Computed values

We ran PET-MAD-S 1.6 (machine-learned potential) on HfPd5Al in P4/mmm and found that its bulk modulus is 140 GPa.
We ran PET-OMat-S (machine-learned potential) on V3Cu2 in #139 and found that its bulk modulus is 165 GPa.
When SrCaMo2O8 in #82 is calculated with PET-OMat-S (machine-learned potential), the bulk modulus is 68 GPa.
We ran PET-OMat-S+D3(BJ) (machine-learned potential) on SbAsSSe2 in #8 and found that its bulk modulus is 34 GPa.
We ran PET-OMat-S (machine-learned potential) on Fe2Pd5 in C2/c and found that its bulk modulus is 145 GPa.
When La2Sc2HfZrPt4 in C222 is calculated with DFT-PBEsol, the bulk modulus is 116 GPa.
We ran DFT-PBEsol on Li3Hg2In3Se8 in #81 and found that its bulk modulus is 37 GPa.
When GaTeSiAs in P3m1 is calculated with rev-vdW-DF2, the bulk modulus is 29 GPa.
We ran PET-OMAD-S (machine-learned potential) on Nb3Al8 in #12 and found that its bulk modulus is 121 GPa.
When CdHg3ZnTe5 in #160 is calculated with PET-OMat-S (machine-learned potential), the bulk modulus is 33 GPa.
When WSO2 in #123 is calculated with PET-OMAD-S (machine-learned potential), the bulk modulus is 177 GPa.
We ran DFT-PBEsol on MnFe3Co in #65 and found that its bulk modulus is 231 GPa.